First-principles data

crystal  symmetry  system  functional  absorption cross-section at the first Si K-edge peak with a full core hole [Mb]
Co2ZnSi  P4/mmm  element: Si, hole: whole  r2SCAN, with a whole hole  0.265